Calculations on a Rh atom occupying a Si lattice site (Rh_Si) in beta-Si3N4 (charge 0, spin 1/2, about Cs symmetry, nucleus: N with 3 Si at 1.72 Å, 4.41 Å from the atom with the most spin) with PBEsol on HSE06 geometries yield an isotropic part of the nitrogen-14 hyperfine tensor of 3.69 MHz, a ¹⁴N anisotropic hyperfine constant b (A∥ = a + 2b) of 1.04 MHz, a ¹⁴N nuclear quadrupole coupling constant of -2.00 MHz and an atomic spin population (Voronoi partitioning) of 0.020 electrons.
Calculations on the Zr-N pair (Zr_Al–N_i) in w-AlN (charge +1, spin 1/2, about C1 symmetry, nucleus: N with 1 N at 1.34 Å, 2 Al at 1.87 to 1.91 Å and 1 Zr at 2.16 Å, part of the defect, 1.34 Å from the atom with the most spin) with PBEsol on HSE06 geometries yield an isotropic part of the nitrogen-14 hyperfine tensor of 3.19 MHz, a ¹⁴N anisotropic hyperfine constant b (A∥ = a + 2b) of 14.5 MHz and an atomic spin population (Voronoi partitioning) of 0.255 electrons.
Calculations on Mg on B's site next to Si on B's site in h-BN in P63/mmc (at the measured lattice, charge +1, spin 1/2, about C1 symmetry, nucleus: N with 3 B at 1.44 to 1.45 Å, 2.39 Å from the atom with the most spin) with DD-PBE0 on HSE06 geometries yield an isotropic part of the nitrogen-14 hyperfine tensor of 8.87 MHz, a ¹⁴N anisotropic hyperfine constant b (A∥ = a + 2b) of 2.58 MHz, a ¹⁴N nuclear quadrupole coupling constant of 0.26 MHz and an atomic spin population (Voronoi partitioning) of 0.041 electrons.
With HSE06, we obtain for N on O's site next to N on O's site in MgO in Fm-3m (charge -1, spin 1/2, about D2h symmetry, nucleus: N with 6 Mg at 2.09 to 2.12 Å, part of the defect and with the most spin, mean of 2 alike) an isotropic part of the nitrogen-14 hyperfine tensor of 16.3 MHz, a ¹⁴N anisotropic hyperfine constant b (A∥ = a + 2b) of 21.5 MHz, a ¹⁴N nuclear quadrupole coupling constant of 3.87 MHz, an asymmetry of the EFG tensor of 0.04, an atomic spin population (Voronoi partitioning) of 0.447 electrons and a net s-electron spin within the atom's projector augmented-wave sphere of 0.012 electrons.
Calculations on B on Si's site next to N on O's site in Si2N2O in Cmc21 (charge -1, spin 1/2, about C1 symmetry, nucleus: N with 3 Si at 1.71 to 1.74 Å, 2.72 Å from the atom with the most spin) with r2SCAN on HSE06 geometries (remark: in a test radical the isotropic part was over 25% off the all-electron value) yield an isotropic part of the nitrogen-14 hyperfine tensor of 9.15 MHz and a ¹⁴N anisotropic hyperfine constant b (A∥ = a + 2b) of 2.32 MHz.
Calculations on the Be-F pair (Be_Ga–F_i) in alpha-GaN (charge -1, spin 1/2, about Cs symmetry, nucleus: N with 4 Ga at 1.92 to 1.97 Å, 2.64 Å from the atom with the most spin) with PBEsol on HSE06 geometries yield an isotropic part of the nitrogen-14 hyperfine tensor of 16.6 MHz, a ¹⁴N anisotropic hyperfine constant b (A∥ = a + 2b) of 4.59 MHz, a ¹⁴N nuclear quadrupole coupling constant of -0.29 MHz and an atomic spin population (Voronoi partitioning) of 0.088 electrons.